{"compound": "indium scandium aluminum nitride (In₂ScAlN₄)", "space_group": "Cm, No. 8", "method": "PBE0", "calculated bandgap energy [eV]": 2.84}
{"compound": "Ta₃NbS₇Se", "space_group": "P3m1, No. 156", "method": "HSE06", "calculated bandgap energy [eV]": 0.00}